DFT results

Task: estimate the N12-SX result for LiSrP in P6_3/mmc, #194.
Answer: theoretical smallest valence-to-conduction band gap at the same k-point 2.109 eV